At the r2SCAN level, an In atom (with a share of the trapped electrons; neighbours O at 2.05, 2.19 and 2.21 Å; nearest metal Zn at 2.64 Å; 4.04 Å from the defect) at interstitial H (charge -1; as a hydroxyl; nearest metals Zn at 2.4 Å, Zn at 2.6 Å, Zn at 2.7 Å, Zn at 2.7 Å and Zn at 2.9 Å) in a-InZnO (In:Zn = 1:1) (remark: a learned potential made the glass; it may ionize in a larger cell; metals trap two of the electrons, and in HSE06 such forms are almost never as stable as charge +1; includes a lasting rearrangement of the glass) shows an excess s-electron population in the atomic sphere over that of the same atom in the absence of the defect of 0.19.
According to r2SCAN, substitutional arsenic complexed with oxygen at an interstitial site in diamond-cubic Ge (at the experimental lattice parameters, charge state +1) has a Bader effective charge of an individual Ge atom at a distance of 1.6 Å from the defect center of 0.70 e, a Bader effective charge of an individual Ge atom at a distance of 2.7 Å from the defect center of 0.14 e, a Bader effective charge of an individual Ge atom at a distance of 2.9 Å from the defect center of 0.12 e, a Bader effective charge of an individual Ge atom at a distance of 3.2 Å from the defect center of 0.56 e, a Bader effective charge of an individual Ge atom at a distance of 3.5 Å from the defect center of -0.02 e and an average Bader charge of 2 Ge atoms 3.6 Å from the defect center of 0.00 e.